DFT results

crystal  space group  theory  result
K2Np2S5  Cmce  r²SCAN  μ_Np 2.97 Bohr magnetons
SnNb3O6  P6_3/mcm  r²SCAN  L* 59; a* value 1; CIE b* -7; C* 7
SrCuAgAs2  P4/nmm  r²SCAN  size of the Cu NMR quadrupolar coupling C_Q 4.36 MHz; highest Cu NQR frequency 2.18 MHz; principal EFG component V_zz at the Ag site -8.25 ×10²¹ V/m²; (V_xx − V_yy)/V_zz at the Ag site 0.00
Ti8C4N  R-3m  r²SCAN  absorptive part of the interband relative permittivity at 3 eV 14; absorptive part of the interband relative permittivity at 5 eV 9.0
K2GdP2S7  C2  r2SCAN+rVV10  μ_Gd 6.99 Bohr magnetons
Ta12Sn3Sb  Pmmm  r²SCAN  N(E_F) 1.00 per eV per atom
WCrMnAl  F-43m  r²SCAN  small-sphere absorption in water over the 400–700 nm range 5.6 μm²/μm³; small-sphere absorption in water over the 700–1350 nm range 2.1 μm²/μm³
Mg5In  Cm  r²SCAN  average volume of magnesium atoms by Bader partitioning 18.2 Å³; average volume of indium atoms by Bader partitioning 44.4 Å³
C20H12CuN2O4  C2/c  r2SCAN+rVV10 shifted to the HSE06 gap  RI (long-wavelength limit) 1.77; electronic dielectric constant 3.15; optical constant n at 589 nm 1.83; long-wavelength Δn 0.264; double refraction for 589 nm light 0.293; Abbe's number 18
MgHfSe3  Cmc21  r2SCAN+rVV10  m_e* along a 0.31 mₑ; m_e*[001] 5.0 mₑ; b-axis electron effective mass 20 mₑ
Ti2FeCoSb2  P-4m2  r²SCAN  n(Sb 5s) per atom summed over filled states 1.5; antimony 5s band centre (filled states only, Fermi level at zero) -10.31 eV; n(Sb 5p) per atom summed over filled states 3.8; antimony 5p band centre (filled states only, Fermi level at zero) -3.79 eV
MnAu5  P-62m  r²SCAN  mean atomic volume 17.2 Å^3/atom
K5AgO2Te  P4/mmm  HSE06  theoretical energy gap 2.64 eV
ikaite (CaCO3·6H2O)  -  r2SCAN+rVV10 shifted to the HSE06 gap  direct absorption onset at α = 1 μm⁻¹ 8.17 eV; theoretical offset of the absorption onset above the band gap 1.16 eV; direct absorption onset at α = 10 μm⁻¹ 8.55 eV; direct absorption coefficient at 589 nm 0.00 per μm; ideal PCE at 0.5 μm absorber thickness (direct transitions only) 0.0 %
Ca3Rh2Ga4  C2/m  r²SCAN  Rh–Ga nearest-neighbor distance 2.44 angstrom; Ca–Rh nearest-neighbor distance 3.08 angstrom; Ca–Ga nearest-neighbor distance 3.11 angstrom
ordered Ta0.5Nb0.5Mo3  Amm2  r²SCAN  size of the Nb NMR quadrupolar coupling C_Q 9.55 MHz; highest Nb NQR frequency 1.57 MHz